Simulation summary

Crystal, Case, Method, Electron affinity [eV]
TlSe-type InKS2, "(1 0 1) surface, slab thickness = 12.6 Å", r²SCAN, 2.21
Ge2Si10H3, two-dimensional (2D) nanosheet, HSE, 3.56